Calculated properties

According to r2SCAN+rVV10, BaAsF in C2/m, no. 12 has a formation energy of -2.51 eV per atom.